Simulation summary

Calculations on MnRh2H [I-4m2, #119] with r2SCAN yield a mean atomic volume of 11 Å^3/atom. Calculations on LiYSi [P-6m2] with r2SCAN yield a mean atomic volume of 20 Å^3/atom.